When the (Cd(Ga)–Va(Ga)) defect complex in wurtzite GaN in P63mc (net magnetization 2 μB (q = 0), 3 μB (q = -1), metastable geometry for q = 0) is calculated with HSE06 hybrid DFT (remark: the same atoms are lower as another defect; may be a broken-symmetry spin state; the spin is unsure; such energies were too low in their lab check), the E_em^vert (e⁻ capture, initial q = 0) is 1.75 eV, the vertical optical ionization energy, electron to the conduction band, initial charge state -1 is 2.69 eV, the vertical emission energy for radiative capture of a hole by the defect in charge state -1 is 0.53 eV and the Franck-Condon photoionization energy for hole release from charge 0 is 1.46 eV.
When the polar orthorhombic Pca21 phase of HfO2 codoped with nitrogen on 1.56% and fluorine on 1.56% of the anion sites (uniform P → −P switching, O through the cation planes via Pbcm, unstressed Hf32O62NF cell) is calculated with DFT-LDA (remark: not checked against measurements), the transition-state energy for polarization switching, relative to the initial polar state is 159.6 meV per formula unit, the relative energy of the reversed state (initial state = 0, dopants not redistributed) is 3.2 meV per formula unit and the ferroelectric polarization P_s along c, half of the total reversal 2P_s is 66.8 μC/cm².